Computed values

[MS-B86bl] Sc4Pd2Al (space group R-3m): density of states within about 0.2 eV of the Fermi energy = 0.766 states/eV per atom